{"compound": "bixbyite In2O3", "space_group": "No. 206", "system": "Ga_In–Vac_In pair", "method": "hybrid DFT (HSE06)", "remark": "Ga_In–v_In(+2) can rearrange into a lower defect; the host may rearrange around Ga_In–v_In(+2); v_In(+2) can rearrange into a lower defect; the host may rearrange around v_In(+2)", "binding energy (positive if they attract) (Ga_In(0) + v_In(+2) → Ga_In–v_In(+2)) [eV]": 0.41}
{"compound": "β-Ga2O3", "system": "Mg_Ga–S_O pair", "method": "hybrid DFT (HSE06)", "remark": "S_O(+4) may not be converged; the host may rearrange around S_O(+4)", "binding energy (positive if they attract) (Mg_Ga(-1) + S_O(+4) → Mg_Ga–S_O(+3)) [eV]": 1.99}
{"compound": "monoclinic ZrO2", "system": "Mg_Zr–Sr_Zr pair", "method": "PBE0", "binding energy (positive if they attract) (Mg_Zr(-2) + Sr_Zr(-2) → Mg_Zr–Sr_Zr(-4)) [eV]": -0.51}
{"compound": "theta-Al2O3", "system": "Vac_O–H_i pair", "method": "hybrid DFT (HSE06)", "remark": "the atom fills the vacancy", "binding energy (positive if they attract) (v_O(0) + H_i(+1) → v_O–H_i(+1)) [eV]": 2.17}
{"compound": "monoclinic HfO2", "space_group": "No. 14", "system": "Ba_Hf–Mg_Hf pair", "method": "DFT (r2SCAN)", "remark": "the host may rearrange around Ba_Hf–Mg_Hf(-2); the host may rearrange around Ba_Hf(0)", "binding energy (positive if they attract) (Ba_Hf(0) + Mg_Hf(-2) → Ba_Hf–Mg_Hf(-2)) [eV]": 1.81}
{"compound": "Si", "system": "In_Si–H_i pair", "method": "hybrid DFT (HSE06)", "binding energy (positive if they attract) (In_Si(-1) + H_i(+1) → In_Si–H_i(0)) [eV]": 0.98}
{"compound": "alpha-quartz SiO2", "space_group": "P3221", "system": "S on O's site next to interstitial O", "method": "hybrid DFT (HSE06)", "binding energy (positive if they attract) (S_O(+1) + O_i(0) → S_O–O_i(+1)) [eV]": 3.55, "binding energy (positive if they attract) (S_O(0) + O_i(0) → S_O–O_i(0)) [eV]": 2.73, "binding energy (positive if they attract) (S_O(0) + O_i(-2) → S_O–O_i(-2)) [eV]": 0.95}
{"compound": "A-La2O3", "system": "Hf_La–Vac_La pair", "method": "hybrid DFT (HSE06)", "remark": "the host may rearrange around v_La(0)", "binding energy (positive if they attract) (Fermi level at the host's own trapped hole's level) [eV]": 0.53}
{"compound": "zircon-type HfSiO4", "system": "Ti_Hf–Vac_Hf pair", "method": "hybrid DFT (HSE06)", "binding energy (positive if they attract) (Ti_Hf(0) + v_Hf(0) → Ti_Hf–v_Hf(0)) [eV]": 0.69, "binding energy (positive if they attract) (Ti_Hf(0) + v_Hf(-2) → Ti_Hf–v_Hf(-2)) [eV]": 0.62}
{"compound": "monoclinic ordered Hf0.5Zr0.5O2", "space_group": "No. 7", "system": "Sc_Hf–W_Hf pair, ordered mixed crystal", "method": "hybrid DFT (HSE06)", "remark": "some electrons of Sc_Hf–W_Hf(-5) may be the host's own; some electrons of W_Hf(-4) may be the host's own", "binding energy (positive if they attract) (Sc_Hf(-1) + W_Hf(-4) → Sc_Hf–W_Hf(-5)) [eV]": -0.43}
{"compound": "h-BN", "system": "Be_B–C_B pair", "method": "hybrid DFT (HSE06)", "binding energy (positive if they attract) (Fermi level at the valence band's top) [eV]": 0.76, "binding energy (positive if they attract) (Fermi level at mid-gap) [eV]": 1.45, "binding energy (positive if they attract) (Fermi level at the conduction band's bottom) [eV]": 0.06, "binding energy (positive if they attract) (between neutral defects) [eV]": 4.39}
{"compound": "4H-SiC", "space_group": "P63mc", "system": "Be on Si's site next to vanadium (V, which isn't a vacancy) on Si's site", "method": "DFT (r2SCAN)", "binding energy (positive if they attract) (Be_Si(-1) + V_Si(+1) → Be_Si–V_Si(0)) [eV]": 0.72, "binding energy (positive if they attract) (Be_Si(-1) + V_Si(0) → Be_Si–V_Si(-1)) [eV]": 1.43, "binding energy (positive if they attract) (Be_Si(-2) + V_Si(0) → Be_Si–V_Si(-2)) [eV]": 0.38}